DFT results

Task: estimate the HSE06 ΔSCF on r²SCAN+rVV10 geometries result for an O atom (in Cl3H2HfO3Zr; bonded to H, Zr and Hf) of the adsorbed product of the step Zr-O-H* + HfCl4 → Zr-O-HfCl3* + HCl (earlier: ZrCl4 binds at O-H and loses Cl as HCl, then H2O replaces the grafted group's Cl with OH, releasing HCl (three times)) on hydroxylated α-cristobalite SiO2(101) (single silanols, 4.9 OH/nm²) (surface coverage 0.61 nm⁻²) (remark: its lab check passed, but had no case like this; the product may have lower forms).
Answer: O 1s core-electron binding energy (CEBE) from the adsorbate-free substrate's vacuum level on a scale anchored to one measured line 538.50 eV and O 1s binding energy shift relative to the substrate peak 0.55 eV